First-principles data

* ScInS$_{3}$ (Cmc2$_{1}$): r²SCAN+rVV10 volume 23.3 Å³ per atom